{"formula": "Al3Cr (112)", "sg": "#139", "xc": "r2SCAN", "surface energy [J/m^2]": 1.34}
{"formula": "Li2CdSnSe4", "sg": "Pmn21", "case": "(010) surface", "xc": "r2SCAN+rVV10", "surface energy [J/m^2]": 0.29}
{"formula": "Al2As4CaSn (110)", "sg": "#121", "xc": "r2SCAN+rVV10", "surface energy [J/m^2]": 0.66}
{"formula": "Al2PbTe4 (310)", "sg": "#125", "xc": "r2SCAN+rVV10", "surface energy [J/m^2]": 0.32}
{"formula": "TiW5 (151)", "sg": "#65", "xc": "r2SCAN", "surface energy [J/m^2]": 3.52}
{"formula": "ZrCu4Ag", "sg": "F-43m", "case": "(211) surface", "xc": "PBEsol", "surface energy [J/m^2]": 1.95}
{"formula": "Ga7Te10 (10-10)", "sg": "#155", "xc": "r2SCAN+rVV10", "surface energy [J/m^2]": 0.38}
{"formula": "HfZrO4", "sg": "P21/c", "case": "(010) surface", "xc": "r2SCAN", "surface energy [J/m^2]": 1.40}
{"formula": "Zr2AlN", "sg": "P63/mmc", "case": "(21-30) surface", "xc": "PBEsol", "surface energy [J/m^2]": 2.00}
{"formula": "O4S3Y4 (013)", "sg": "#38", "xc": "r2SCAN+rVV10", "surface energy [J/m^2]": 1.11}
{"formula": "κ-CoMo4Zr9 (10-13)", "case": "no spin", "xc": "r2SCAN", "surface energy [J/m^2]": 2.15}
{"formula": "Al3Nd2Ru (21-30)", "sg": "#194", "xc": "r2SCAN+rVV10", "surface energy [J/m^2]": 1.50}
{"formula": "CaGeN", "sg": "P4/nmm", "case": "(210) surface", "xc": "r2SCAN", "surface energy [J/m^2]": 0.72}
{"formula": "Li4MgHg3", "sg": "Immm", "case": "(013) surface", "xc": "r2SCAN", "surface energy [J/m^2]": 0.64}
{"formula": "CuIIn2Se3 (20-1)", "sg": "#8", "xc": "r2SCAN", "remark": "may be polar", "surface energy [J/m^2]": 0.34}
{"formula": "garnet-type Ga3Na3O12Te2 (100)", "xc": "r2SCAN", "remark": "may be polar", "surface energy [J/m^2]": 1.58}